amorphous In-Ga oxide (In:Ga = 3:1), O atom (bonded to 3 In and 1 Ga; 3.43 Å from the defect) at interstitial H (charge -1; as H on metal; nearest metals Ga at 1.7 Å, In at 1.7 Å, Ga at 2.6 Å, In at 2.9 Å and In at 3.4 Å) | r2SCAN meta-GGA (remark: not checked against measurements; a learned potential made the glass; usually not the lowest form at this charge; includes a lasting rearrangement of the glass; without the cell's charged background, about 0.2 eV higher per unit of positive charge; with the core hole its sign may differ) | O 1s BE shift (initial state only) vs. mean O BE of the defect-free film: 0.26 eV | initial-state ΔBE(O 1s) vs. the same atom without the defect: -0.01 eV
reduced-density amorphous InGaZnO4 (ρ = 5.53 g cm⁻³), O atom (bonded to 2 Ga and 1 Zn; 3.80 Å from the defect) at an O vacancy holding two H (charge +2; as one H on metal and a hydroxyl; the missing O was bonded to 2 In and 2 Zn; nearest metals In at 1.9 Å, In at 2.1 Å, Zn at 2.4 Å, Zn at 3.1 Å and Ga at 3.6 Å) | r2SCAN meta-GGA (remark: not checked against measurements; a learned potential made the glass; without the cell's charged background, about 0.2 eV higher per unit of positive charge; with the core hole its sign may differ) | O 1s BE shift (initial state only) vs. mean O BE of the defect-free film: 0.29 eV | initial-state ΔBE(O 1s) vs. the same atom without the defect: -0.05 eV
amorphous In-Ga-Zn-O (In:Ga:Zn = 3:1:1), O atom (bonded to 2 In, 1 Ga and 1 Zn; 2.90 Å from the defect) at an O vacancy (charge +2; the missing O was bonded to 2 In, 1 Ga and 1 Zn; nearest metals Zn at 2.1 Å, In at 2.4 Å, Ga at 2.5 Å, In at 2.7 Å and Zn at 3.3 Å) | r2SCAN meta-GGA (remark: not checked against measurements; a learned potential made the glass; includes a lasting rearrangement of the glass; without the cell's charged background, about 0.2 eV higher per unit of positive charge; with the core hole its sign may differ) | O 1s BE shift (initial state only) vs. mean O BE of the defect-free film: 0.02 eV | initial-state ΔBE(O 1s) vs. the same atom without the defect: 0.07 eV
amorphous In-Ga-Zn-O (In:Ga:Zn = 1:3:2), O atom (bonded to 2 Ga and 1 Zn; 2.43 Å from the defect) at an O vacancy (charge +2; the missing O was bonded to 2 In, 1 Ga and 1 Zn; nearest metals Ga at 2.1 Å, In at 2.3 Å, Zn at 2.5 Å, In at 2.7 Å and Ga at 3.6 Å) | r2SCAN meta-GGA (remark: not checked against measurements; a learned potential made the glass; includes a lasting rearrangement of the glass; without the cell's charged background, about 0.2 eV higher per unit of positive charge; with the core hole its sign may differ) | O 1s BE shift (initial state only) vs. mean O BE of the defect-free film: 0.23 eV | initial-state ΔBE(O 1s) vs. the same atom without the defect: 0.61 eV
amorphous In-Ga-Zn oxide (In:Ga:Zn = 3:1:2), O atom (bonded to 2 In and 2 Ga; to 2 In and 1 Ga without the defect; 2.31 Å from the defect) at an O vacancy (charge +2; the missing O was bonded to 1 In, 2 Ga and 1 Zn; nearest metals Zn at 2.0 Å, In at 2.1 Å, Ga at 2.2 Å, Ga at 2.3 Å and In at 3.7 Å) | r2SCAN meta-GGA (remark: not checked against measurements; a learned potential made the glass; includes a lasting rearrangement of the glass; without the cell's charged background, about 0.2 eV higher per unit of positive charge; with the core hole its sign may differ) | O 1s BE shift (initial state only) vs. mean O BE of the defect-free film: 0.35 eV | initial-state ΔBE(O 1s) vs. the same atom without the defect: 0.68 eV
amorphous In-Ga-Zn-O (In:Ga:Zn = 4:1:1), O atom (bonded to 3 In and 1 Zn; 3.82 Å from the defect) at interstitial H (charge +1; as a hydroxyl; nearest metals Zn at 2.2 Å, Zn at 2.3 Å, In at 2.7 Å, In at 2.7 Å and In at 2.8 Å) | r2SCAN meta-GGA (remark: not checked against measurements; a learned potential made the glass; includes a lasting rearrangement of the glass; without the cell's charged background, about 0.2 eV higher per unit of positive charge; with the core hole its sign may differ) | O 1s BE shift (initial state only) vs. mean O BE of the defect-free film: 0.38 eV | initial-state ΔBE(O 1s) vs. the same atom without the defect: 0.25 eV
amorphous In-Ga-Zn-O (In:Ga:Zn = 4:2:3), O atom (neighbours In at 2.10 Å (which has 5 O), Zn at 2.13 Å (4 O), In at 2.13 Å (6 O), In at 2.17 Å (5 O)), non-defective cell, melt-quench realization 3 | r2SCAN meta-GGA (remark: not checked against measurements; a learned potential made the glass) | O 1s BE shift (initial state only) vs. mean O BE of the defect-free film: 0.14 eV
amorphous gallium zinc oxide with an atomic Ga:Zn ratio of 2:1, O atom (bonded to 3 Ga; 3.86 Å from the defect) at interstitial H (charge -1; as a hydroxyl; nearest metals Ga at 2.5 Å, Ga at 2.5 Å, Zn at 2.6 Å, Zn at 2.7 Å and Ga at 3.1 Å) | r2SCAN meta-GGA (remark: not checked against measurements; a learned potential made the glass; metals trap two of the electrons, and in HSE06 such forms are almost never as stable as charge +1; includes a lasting rearrangement of the glass; without the cell's charged background, about 0.2 eV higher per unit of positive charge; with the core hole its sign may differ) | O 1s BE shift (initial state only) vs. mean O BE of the defect-free film: -0.18 eV | initial-state ΔBE(O 1s) vs. the same atom without the defect: -0.05 eV
amorphous In-Ga-Zn-O (In:Ga:Zn = 1:4:1), O atom (bonded to 3 Ga; 2.85 Å from the defect) at an O vacancy (charge +2; the missing O was bonded to 3 Ga; nearest metals Ga at 2.0 Å, Ga at 2.1 Å, Ga at 2.2 Å, Ga at 2.9 Å and Ga at 3.5 Å) | r2SCAN meta-GGA (remark: not checked against measurements; a learned potential made the glass; includes a lasting rearrangement of the glass; without the cell's charged background, about 0.2 eV higher per unit of positive charge; with the core hole its sign may differ) | O 1s BE shift (initial state only) vs. mean O BE of the defect-free film: 0.40 eV | initial-state ΔBE(O 1s) vs. the same atom without the defect: 0.34 eV
amorphous In-Ga-Zn-O (In:Ga:Zn = 2:1:1), O atom (bonded to 4 In; 2.51 Å from the defect) at interstitial H (charge +1; as a hydroxyl; nearest metals Zn at 2.3 Å, In at 2.6 Å, In at 2.7 Å, In at 2.9 Å and In at 2.9 Å) | r2SCAN meta-GGA (remark: not checked against measurements; a learned potential made the glass; without the cell's charged background, about 0.2 eV higher per unit of positive charge; with the core hole its sign may differ) | O 1s BE shift (initial state only) vs. mean O BE of the defect-free film: -0.02 eV | initial-state ΔBE(O 1s) vs. the same atom without the defect: 0.12 eV
amorphous In-Ga-Zn-O (In:Ga:Zn = 1:3:6), O atom (bonded to 1 In, 1 Ga and 2 Zn; 2.63 Å from the defect) at an O vacancy holding one H (charge +1; as H on metal; the missing O was bonded to 1 Ga and 3 Zn; nearest metals Ga at 1.7 Å, Zn at 2.1 Å, Zn at 2.4 Å, Zn at 2.8 Å and Zn at 3.3 Å) | r2SCAN meta-GGA (remark: not checked against measurements; a learned potential made the glass; without the cell's charged background, about 0.2 eV higher per unit of positive charge; with the core hole its sign may differ) | O 1s BE shift (initial state only) vs. mean O BE of the defect-free film: 0.40 eV | initial-state ΔBE(O 1s) vs. the same atom without the defect: 0.32 eV
a-Ga2O3, O atom (bonded to 3 Ga; 3.48 Å from the defect) at an O vacancy (charge +2; the missing O was bonded to 3 Ga; nearest metals Ga at 2.2 Å, Ga at 2.3 Å, Ga at 2.7 Å, Ga at 3.3 Å and Ga at 3.8 Å) | r2SCAN meta-GGA (remark: not checked against measurements; a learned potential made the glass; without the cell's charged background, about 0.2 eV higher per unit of positive charge; with the core hole its sign may differ) | O 1s BE shift (initial state only) vs. mean O BE of the defect-free film: 0.22 eV | initial-state ΔBE(O 1s) vs. the same atom without the defect: -0.03 eV
amorphous In-Ga oxide (In:Ga = 1:2), O atom (bonded to 1 In and 2 Ga; 3.46 Å from the defect) at interstitial H (charge -1; as H on metal; nearest metals Ga at 1.5 Å, Ga at 2.2 Å, Ga at 2.8 Å, Ga at 3.1 Å and Ga at 3.7 Å) | r2SCAN meta-GGA (remark: not checked against measurements; a learned potential made the glass; usually not the lowest form at this charge; includes a lasting rearrangement of the glass; without the cell's charged background, about 0.2 eV higher per unit of positive charge; with the core hole its sign may differ) | O 1s BE shift (initial state only) vs. mean O BE of the defect-free film: -0.15 eV | initial-state ΔBE(O 1s) vs. the same atom without the defect: 0.04 eV
amorphous In-Ga-Zn-O (In:Ga:Zn = 10:1:1), O atom (bonded to 4 In; 2.68 Å from the defect) at an O vacancy (charge +2; the missing O was bonded to 4 In; nearest metals In at 2.3 Å, In at 2.4 Å, In at 2.4 Å, In at 2.8 Å and In at 3.4 Å) | r2SCAN meta-GGA (remark: not checked against measurements; a learned potential made the glass; without the cell's charged background, about 0.2 eV higher per unit of positive charge; with the core hole its sign may differ) | O 1s BE shift (initial state only) vs. mean O BE of the defect-free film: 0.43 eV | initial-state ΔBE(O 1s) vs. the same atom without the defect: 0.43 eV
amorphous indium zinc oxide with an atomic In:Zn ratio of 1:3, O atom (neighbours Zn at 1.95 Å (which has 4 O), Zn at 2.12 Å (4 O), In at 2.13 Å (5 O), In at 2.15 Å (5 O)), non-defective cell, melt-quench realization 3 | r2SCAN meta-GGA (remark: not checked against measurements; a learned potential made the glass) | O 1s BE shift (initial state only) vs. mean O BE of the defect-free film: -0.02 eV
amorphous Ga-Zn oxide (Ga:Zn = 5:1), O atom (bonded to 3 Ga; 1.99 Å from the defect) at interstitial H (charge -1; as a hydroxyl; nearest metals Ga at 2.3 Å, Ga at 2.4 Å, Ga at 2.4 Å, Ga at 2.9 Å and Ga at 3.0 Å) | r2SCAN meta-GGA (remark: not checked against measurements; a learned potential made the glass; metals trap two of the electrons, and in HSE06 such forms are almost never as stable as charge +1; without the cell's charged background, about 0.2 eV higher per unit of positive charge; with the core hole its sign may differ) | O 1s BE shift (initial state only) vs. mean O BE of the defect-free film: -0.51 eV | initial-state ΔBE(O 1s) vs. the same atom without the defect: -0.78 eV
amorphous In-Ga-Zn-O (In:Ga:Zn = 3:2:1), O atom (of a hydroxyl; neighbours Ga at 1.90 Å (which has 4 O), In at 2.21 Å (6 O); H at 0.976 Å; 0.98 Å from the defect) at interstitial H (charge +1; as a hydroxyl; nearest metals Ga at 2.4 Å, Ga at 2.7 Å, In at 2.8 Å, Ga at 3.1 Å and Ga at 3.4 Å) | r2SCAN meta-GGA (remark: not checked against measurements; a learned potential made the glass; without the cell's charged background, about 0.2 eV higher per unit of positive charge; with the core hole its sign may differ) | O 1s BE shift (initial state only) vs. mean O BE of the defect-free film: 0.77 eV | initial-state ΔBE(O 1s) vs. the same atom without the defect: 0.95 eV
amorphous In-Ga-Zn-O (In:Ga:Zn = 5:1:6), O atom (bonded to 4 In; 3.94 Å from the defect) at interstitial H (charge +1; as a hydroxyl; nearest metals Zn at 2.2 Å, Zn at 2.3 Å, Zn at 2.4 Å, In at 2.8 Å and In at 2.9 Å) | r2SCAN meta-GGA (remark: not checked against measurements; a learned potential made the glass; without the cell's charged background, about 0.2 eV higher per unit of positive charge; with the core hole its sign may differ) | O 1s BE shift (initial state only) vs. mean O BE of the defect-free film: -0.24 eV | initial-state ΔBE(O 1s) vs. the same atom without the defect: 0.23 eV
amorphous gallium zinc oxide with an atomic Ga:Zn ratio of 1:2, O atom (bonded to 4 Zn; 3.82 Å from the defect) at an O vacancy holding two H (charge +2; as one H on metal and a hydroxyl; the missing O was bonded to 2 Ga and 1 Zn; nearest metals Ga at 1.8 Å, Ga at 1.9 Å, Zn at 2.3 Å, Zn at 2.7 Å and Zn at 3.6 Å) | r2SCAN meta-GGA (remark: not checked against measurements; a learned potential made the glass; without the cell's charged background, about 0.2 eV higher per unit of positive charge; with the core hole its sign may differ) | O 1s BE shift (initial state only) vs. mean O BE of the defect-free film: 0.25 eV | initial-state ΔBE(O 1s) vs. the same atom without the defect: 0.31 eV
amorphous In-Ga-Zn-O (In:Ga:Zn = 1:1:2), O atom (bonded to 2 In and 1 Zn; 3.71 Å from the defect) at interstitial H (charge -1; as H on metal; nearest metals Ga at 1.6 Å, Zn at 2.1 Å, Ga at 2.6 Å, Zn at 2.7 Å and Ga at 3.1 Å) | r2SCAN meta-GGA (remark: not checked against measurements; a learned potential made the glass; usually not the lowest form at this charge; without the cell's charged background, about 0.2 eV higher per unit of positive charge; with the core hole its sign may differ) | O 1s BE shift (initial state only) vs. mean O BE of the defect-free film: -0.58 eV | initial-state ΔBE(O 1s) vs. the same atom without the defect: -0.09 eV
amorphous indium zinc oxide with an atomic In:Zn ratio of 2:1, O atom (bonded to 3 In and 1 Zn; 3.26 Å from the defect) at an O vacancy holding one H (charge +1; as H on metal; the missing O was bonded to 3 In and 1 Zn; nearest metals Zn at 2.2 Å, In at 2.2 Å, In at 2.3 Å, In at 2.3 Å and Zn at 3.4 Å) | r2SCAN meta-GGA (remark: not checked against measurements; a learned potential made the glass; without the cell's charged background, about 0.2 eV higher per unit of positive charge; with the core hole its sign may differ) | O 1s BE shift (initial state only) vs. mean O BE of the defect-free film: 0.17 eV | initial-state ΔBE(O 1s) vs. the same atom without the defect: -0.10 eV
amorphous In-Ga oxide (In:Ga = 1:1), O atom (bonded to 3 In and 1 Ga; 2.52 Å from the defect) at an O vacancy holding two H (charge 0; as two H on metals; the missing O was bonded to 1 In and 2 Ga; nearest metals Ga at 1.9 Å, Ga at 2.0 Å, In at 2.2 Å, In at 3.5 Å and Ga at 3.7 Å) | r2SCAN meta-GGA (remark: not checked against measurements; a learned potential made the glass; with the core hole its sign may differ) | O 1s BE shift (initial state only) vs. mean O BE of the defect-free film: 0.70 eV | initial-state ΔBE(O 1s) vs. the same atom without the defect: -0.11 eV
amorphous In-Ga-Zn-O (In:Ga:Zn = 2:2:1), O atom (bonded to 1 In, 1 Ga and 1 Zn; 3.02 Å from the defect) at interstitial H (charge +1; as a hydroxyl; nearest metals Ga at 2.5 Å, In at 2.7 Å, Ga at 2.8 Å, Zn at 2.8 Å and In at 2.9 Å) | r2SCAN meta-GGA (remark: not checked against measurements; a learned potential made the glass; without the cell's charged background, about 0.2 eV higher per unit of positive charge; with the core hole its sign may differ) | O 1s BE shift (initial state only) vs. mean O BE of the defect-free film: -0.29 eV | initial-state ΔBE(O 1s) vs. the same atom without the defect: 0.05 eV